Calculated properties

Q: What does r2SCAN+rVV10 give for the etch step (*O)SiF3 + Cl(g) → *O• + SiClF3(g) (Cl• breaking the last Si-O back bond, from the Si side; once the site has reacted with 2 HF) on a-SiO2 with 4.1 F/nm² (Si site with initial d(Si–F) = 1.56, 1.57, 1.57 Å and d(Si–O) = 1.60 Å, 1.45 nm² supercell) (remark: this method missed its lab check on barriers; one patch of a glass that a learned potential made; one site of one small amorphous model; semilocal DFT tends to lower or remove radicals' barriers; the surface is metastable, as it has a lower form; without the halogen atom's spin-orbit coupling)?
A: The transition-state energy (relative to the separated reactants) is 1.11 eV.